| formula | case | functional | remark | ¹¹⁵In C_Q [MHz] |
|---|---|---|---|---|
| amorphous form of InGaZnO4 | In atom (bonded to 6 O; 3.22 Å from the defect) at interstitial H (charge -1; as a hydroxyl; nearest metals Ga at 2.4 Å, Ga at 2.4 Å, Zn at 2.6 Å, Zn at 3.1 Å and Zn at 3.1 Å) | HSE06 on r2SCAN geometries | such values missed their lab check, which had only other elements; a learned potential made the glass; metals trap two of the electrons, and in HSE06 such forms are almost never as stable as charge +1; includes a lasting rearrangement of the glass; the sign means little, as η is near 1 | 169 |